formula, space group, system, experiment, method, remark, result
orthorhombic BaPtH4, No. 71, -, -, r2SCAN meta-GGA, -, hole effective mass (harmonic mean over directions) 0.622 mₑ
trigonal MgZn2S3, No. 157, -, -, GGA-PBEsol, -, E_f -1.02 eV per atom
tetragonal FeAgO4, No. 82, -, -, r2SCAN meta-GGA, -, elastic modulus C13 20.93 GPa; elastic modulus C33 25.65 GPa; elastic modulus C44 15.62 GPa; largest single-site spin moment (m_max) 1.101 Bohr magnetons; Poisson's ratio (Voigt–Reuss–Hill average) 0.230; v_L (polycrystal) 3.284 km/s
triclinic Cd2Zn4Se4STe, No. 1, -, -, SCAN+rVV10, -, calculated minimum direct band gap 1.476 eV
monoclinic Sr2ZnO2Br2, No. 12, +0.5% biaxial strain in the (100) plane, -, DFT-LDA, -, calculated band-gap energy 3.72 eV
hexagonal CaGaAsO, No. 186, -, -, r2SCAN+D3(BJ)-ATM, -, hole effective mass (harmonic mean over directions) 0.238 mₑ
Cd3Hg3Se2Te4, Cm, +2.4% uniaxial strain along [010], -, GGA-PBEsol, -, cell volume per atom 32.5 Å3/atom
trigonal MgCd2ZnSe4, No. 156, -, -, PET-MAD-S 1.6 (machine-learned potential), without LO-TO splitting, highest Γ-point phonon frequency 306 1/cm
tetragonal Sc2ZnIn, No. 123, +2.25% shear strain between [100] and [001], -, SevenNet-l3i5 (machine-learned potential), without LO-TO splitting, highest Γ-point phonon frequency 169 1/cm
rhombohedral Li7TaO6, No. 146, -, -, GGA-PBEsol, -, static relative permittivity 13.0
monoclinic IrAgCu3, No. 8, -, -, r2SCAN meta-GGA, -, average DOS within approximately ±0.2 eV of the Fermi level 0.503 states/eV per atom
T′-phase La2CuO4, -, -, "a = 3.81, c = 13.18 Å (tetragonal); La2CuO4 (Cmce): density = 7.03 g/cm³ (single crystal, annealed in N2)", r2SCAN meta-GGA, -, lattice parameter along the a axis 3.991 angstrom; c lattice constant 12.62 angstrom; mass per unit volume 6.695 g cm⁻³; ⟨d_NN⟩ 2.211 angstrom; minimum distance from La to its nearest neighbors 2.372 angstrom; largest La–ligand distance in the first coordination shell 2.372 angstrom